Simulation summary

compound	symmetry	theory	remark	result
Ti15TeO32	No. 8	r²SCANh	-	calculated band gap 2.11 eV
sodium yttrium carbide (NaY11C6)	No. 8	r2SCAN	the magnetic order is undecided	largest atomic moment 0.06 μB; magnetisation 0.08 T; size of the spin polarisation at Fermi level 27 %